- HfN<sub>6</sub>Zr<sub>5</sub> (100) (C2/m, monoclinic), d<sub>slab</sub> = 20.7 Å: DFT (PBE) electron work function 2.19 eV
- Sc3Al2N5 (I4/mmm), O substituting for N (next to 4 Al and 2 Sc), 10% O: DFT (PBEsol) (remark: doubtful) total spin magnetic moment of the cell 0.231 μ_B, maximum spin magnetic moment on a single atom 0.040 μ_B
- PbSn3O8 (Cmmm), (010) surface, 6.9 Å film: revPBE+D3(BJ) ionization potential 7.62 eV
- Se<sub>4</sub>SnTi (110) (Imma, orthorhombic), d<sub>slab</sub> = 10.4 Å: DFT (PBE) (remark: doubtful: it includes the strain energy of another functional's geometry) surface formation energy 0.17 J m-2
- CCa<sub>2</sub>O<sub>6</sub>Si (R32, rhombohedral), Na<sub>Ca</sub> center, 12.5% Na substitution: DFT (PBE) total spin magnetic moment of the cell 0.998 μ_B, maximum spin magnetic moment on a single atom 0.098 μ_B
- GaInSSe (R3m, rhombohedral), 2D sheet, number of layers: 3: PBE+D3 cleavage energy 0.30 J m-2
- AgAu<sub>4</sub> (001) (Immm, orthorhombic), d<sub>slab</sub> = 22.1 Å: r2SCAN+D3(BJ) density of states N(E) averaged over approximately E<sub>F</sub> ± 0.2 eV 0.255 states/eV per atom
- BiTaO4 (I41/amd), (110) surface, 10.5 Å film: HSE06@PBE electron affinity 3.86 eV